Calculated properties

IrRhW2 (Pmm2) was studied in r2SCAN, where its formation energy equals -0.23 eV/atom. Within r2SCAN+U, FeZnMg6O8 (P4/mmm) is found to have a main component Vzz of the EFG tensor at Zn of -0.199 ×10²¹ V/m², a Zn quadrupolar asymmetry parameter ηQ of 0.64, an abs(CQ) for Zn of 0.588 MHz, a highest pure quadrupole resonance frequency of zinc of 0.165 MHz, a main component Vzz of the EFG tensor at Fe of 19.9 ×10²¹ V/m² and a Fe quadrupolar asymmetry parameter ηQ of 0.10. GaPd3Ba4 (Pmm2) was studied in r2SCAN, where its mean atoms-in-molecules (AIM) charge on Ba equals 1.12 e, its mean atoms-in-molecules (AIM) charge on Pd equals -1.24 e and its mean atoms-in-molecules (AIM) charge on Ga equals -0.77 e. Dy2Cu2In (P4/mbm) was studied in r2SCAN, where its mean atoms-in-molecules (AIM) charge on Dy equals 1.45 e, its mean atoms-in-molecules (AIM) charge on Cu equals -1.08 e and its mean atoms-in-molecules (AIM) charge on In equals -0.76 e. Within r2SCAN, Ir4CoSc5 (P4/mmm) is found to have an ε1 at 633 nm of -7.8 and an imaginary part of the relative permittivity at 633 nm of 14. Within r2SCAN, W3As4 (C2/m) is found to have a n(W 5d) per atom summed over filled states of 5.1, a barycentre of the filled part of the W 5d band referenced to the Fermi energy of -2.79 eV, a n(As 4s) per atom summed over filled states of 1.6, a barycentre of the filled part of the As 4s band referenced to the Fermi energy of -11.39 eV, a n(As 4p) per atom summed over filled states of 3.5 and a barycentre of the filled part of the As 4p band referenced to the Fermi energy of -3.78 eV. Within r2SCAN, Sc4NiC2Bi (P-6m2) is found to have a mean Bader atomic volume of scandium of 10.7 Å3, a mean Bader atomic volume of nickel of 22.8 Å3, a mean Bader atomic volume of carbon of 18.3 Å3 and a mean Bader atomic volume of bismuth of 33.6 Å3. Cd4Al6O12Te (I-43m) was studied in r2SCAN, where its mean atoms-in-molecules (AIM) charge on Cd equals 1.16 e, its mean atoms-in-molecules (AIM) charge on Al equals 2.57 e, its mean atoms-in-molecules (AIM) charge on O equals -1.62 e and its mean atoms-in-molecules (AIM) charge on Te equals -0.60 e.